1. interstitial oxygen near the interface between amorphous HfO$_{2}$ and the underlying amorphous InGaZnO$_{4}$, in amorphous HfO$_{2}$, 5.5 Å away from interface 2, relaxed coordination 2 × Hf + 1 × O in charge state +2 and 3 × Hf in charge state -2: TASK (remark: one site in one model; a metastable level in HSE06; the glass itself may hold the carrier; not converged with the cell's size; its depth differs with its charge; the same calculation in HSE06 missed its lab check) transition level above valence band of amorphous InGaZnO4 (-1/-2) 0.93 eV
2. missing O atom with N added, near the boundary of amorphous SiO$_{2}$ on amorphous InGaZnO$_{4}$ (model 2), 1.3 Å deep in a-InGaZnO$_{4}$, measured from interface 2: DFT-HSE06 (remark: one site in one model; a metastable level; the glass itself may hold the carrier; the defect moves or rebonds away from this site; includes a wider rearrangement of the stack; this method missed its lab check) transition level above valence band of amorphous InGaZnO4 (+4/+3) 1.84 eV, transition level above valence band of amorphous InGaZnO4 (+2/+1) 2.29 eV
3. an O vacancy with added S near the interface of amorphous Al2O3 on amorphous InGaZnO4, 0.4 Å into the amorphous Al2O3 from interface 2: TASK (remark: one site in one model; the defect moves or rebonds away from this site; includes a wider rearrangement of the stack; an unsure charge correction; its depth differs with its charge; the same calculation in HSE06 missed its lab check) transition level above valence band of amorphous InGaZnO4 (+6/+2) 0.63 eV